First-principles data

r²SCAN+rVV10 shifted to the HSE06 gap gives Na3CuCl6 [No. 166] a refractive index at 589 nm of 2.15.

r2SCAN gives SnIrO4 [No. 65] an Ir-site V_zz of -15.1 ×10²¹ V/m², an electric field gradient asymmetry η at the iridium nucleus of 0.13, an absolute value of the nuclear quadrupole coupling constant of iridium of 298 MHz and a frequency of the uppermost Ir NQR line of 149 MHz.